* BSG dielectric containing four boron atoms per 15 silicon atoms (represented by Si<sub>30</sub>B<sub>8</sub>O<sub>72</sub>), reaction B-O + H2O → B-OH + H-O of one molecule with one B-O bond, attack on B in one BO3 unit, breaking a representative 1.36 Å bond to the O that bridges 1 B and 1 Si at 150°: r2SCAN+rVV10 (remark: this method missed its lab check on reaction energies; the glass is a bond-switching model) free energy of reaction (each gas at 1 bar, 25 °C) 0.24 eV, free energy of reaction (each gas at 1 bar, 400 °C) 0.85 eV, free energy of reaction (each gas at 1 bar, 900 °C) 1.62 eV
* aqueous Si(OH)<sub>3</sub>-NHBH<sub>2</sub> + F⁻ reaction (Si–N cleavage, SiBN cluster model), with 3 extra explicit water molecules and 1 M etchant, via an associative route: LC-ωPBE-D3(BJ)/SMD//B3LYP-D4 (remark: this method missed its lab check; ωB97M-V's Si-N barriers are far below those from measured etch rates) Gibbs energy barrier at 25 °C (largest rise from the reactants or any minimum reached first) 111.2 kJ/mol, log10 of the Eyring rate per bond in s⁻¹ (25 °C, 1 mol/L of etchant) -6.7
* CH<sub>3</sub>OH* + F* → CH<sub>3</sub>O* + HF* step on the (110) surface of W: harmonic transition-state theory on optB88-vdW//rev-vdW-DF2 (remark: the same calculation in rev-vdW-DF2 missed its lab check on barriers) log10 of the backward rate constant in s⁻¹ (300 °C, per site at unit coverages) 10.1
* amorphous Ga-Zn oxide (Ga:Zn = 1:5), Zn atom (neighbours O at 1.93, 1.97, 2.03 and 2.08 Å; nearest metal Zn at 2.86 Å; 4.25 Å from the defect) at an O vacancy (charge +1; the missing O was bonded to 2 Ga and 1 Zn; nearest metals Ga at 1.6 Å, Ga at 1.9 Å, Zn at 2.2 Å, Zn at 3.0 Å and Zn at 3.4 Å): DFT-r2SCAN (remark: a learned potential made the glass; the structure isn't a minimum in HSE06; this form is never the stable one in HSE06) net s spin on the atom (in its PAW sphere) 0.002 electrons, net p spin on the atom (in its PAW sphere) 0.002 electrons, net d spin on the atom (in its PAW sphere) 0.001 electrons